DFT results

Pb2ZnFeO6 (R3)
functional: AM05
magnetic moment per atom: 0.41 μB/atom